Simulation summary

Formula, Symmetry, Method, Result
RbYCu2Sb2, P-3m1, r2SCAN+rVV10, Sb 5s PDOS per atom integrated over occupied states 1.6; occupied Sb 5s band center relative to the Fermi level -9.75 eV; Sb 5p PDOS per atom integrated over occupied states 4.2; occupied Sb 5p band center relative to the Fermi level -2.82 eV
intermetallic Sr3Zn3Bi, P63/m, r²SCAN, Zn 3d PDOS per atom integrated over occupied states 10; occupied Zn 3d band center relative to the Fermi level -7.47 eV; Bi 6s PDOS per atom integrated over occupied states 1.9; occupied Bi 6s band center relative to the Fermi level -10.48 eV; Bi 6p PDOS per atom integrated over occupied states 4.9; occupied Bi 6p band center relative to the Fermi level -1.90 eV
MgIn6Sn, P4/mmm, r²SCAN, In 5s PDOS per atom integrated over occupied states 1.3; occupied In 5s band center relative to the Fermi level -4.69 eV; In 5p PDOS per atom integrated over occupied states 1.9; occupied In 5p band center relative to the Fermi level -3.58 eV; Sn 5s PDOS per atom integrated over occupied states 1.6; occupied Sn 5s band center relative to the Fermi level -6.37 eV
Ba2InO3Cl, P4/nmm, r²SCAN, Ba 5p PDOS per atom integrated over occupied states 5.9; VBM-referenced center of mass of the occupied Ba 5p partial DOS -10.98 eV; In 5s PDOS per atom integrated over occupied states 0.6; VBM-referenced center of mass of the occupied In 5s partial DOS -4.91 eV; In 5p PDOS per atom integrated over occupied states 0.8; VBM-referenced center of mass of the occupied In 5p partial DOS -2.81 eV
nickel palladium platinum telluride (Ni2PdPtTe6), R3, r²SCAN, Ni 3d PDOS per atom integrated over occupied states 8.9; occupied Ni 3d band center relative to the Fermi level -2.14 eV; Pd 4d PDOS per atom integrated over occupied states 9.2; occupied Pd 4d band center relative to the Fermi level -3.68 eV; Pt 5d PDOS per atom integrated over occupied states 8.9; occupied Pt 5d band center relative to the Fermi level -4.08 eV
Y2NiPd3Ga4, P-4m2, r²SCAN, Y 4d PDOS per atom integrated over occupied states 1.9; occupied Y 4d band center relative to the Fermi level -2.47 eV; Ni 3d PDOS per atom integrated over occupied states 8.8; occupied Ni 3d band center relative to the Fermi level -1.85 eV; Pd 4d PDOS per atom integrated over occupied states 9.2; occupied Pd 4d band center relative to the Fermi level -3.72 eV
potassium scandium tin bromide (KScSn2Br8), P2/m, r2SCAN+rVV10, Br 4p PDOS per atom integrated over occupied states 5.4; VBM-referenced center of mass of the occupied Br 4p partial DOS -2.23 eV
pyrochlore Y2Rh2O7, -, r²SCAN, Y 4d PDOS per atom integrated over occupied states 1.1; occupied Y 4d band center relative to the Fermi level -4.02 eV; Rh 4d PDOS per atom integrated over occupied states 6.9; occupied Rh 4d band center relative to the Fermi level -3.14 eV; O 2p PDOS per atom integrated over occupied states 4.9; occupied O 2p band center relative to the Fermi level -3.63 eV
intermetallic UPd2Sn, Pnma, r²SCAN, Sn 5s PDOS per atom integrated over occupied states 1.3; occupied Sn 5s band center relative to the Fermi level -7.60 eV; Sn 5p PDOS per atom integrated over occupied states 2.6; occupied Sn 5p band center relative to the Fermi level -2.82 eV
Y2Pt3GeSi4, P-4m2, r²SCAN, Ge 4p PDOS per atom integrated over occupied states 2.7; occupied Ge 4p band center relative to the Fermi level -5.07 eV; Si 3p PDOS per atom integrated over occupied states 2.8; occupied Si 3p band center relative to the Fermi level -4.49 eV
lanthanum platinum arsenide (LaPtAs), P63/mmc, r²SCAN, As 4s PDOS per atom integrated over occupied states 1.5; occupied As 4s band center relative to the Fermi level -11.70 eV; As 4p PDOS per atom integrated over occupied states 3.7; occupied As 4p band center relative to the Fermi level -3.65 eV
cesium cobalt gold iodide (Cs2CoAuI6), Fmmm, r2SCAN+U+rVV10, Cs 5p PDOS per atom integrated over occupied states 6.0; VBM-referenced center of mass of the occupied Cs 5p partial DOS -7.95 eV; Co 3d PDOS per atom integrated over occupied states 7.4; VBM-referenced center of mass of the occupied Co 3d partial DOS -3.98 eV; Au 5d PDOS per atom integrated over occupied states 9.5; VBM-referenced center of mass of the occupied Au 5d partial DOS -3.75 eV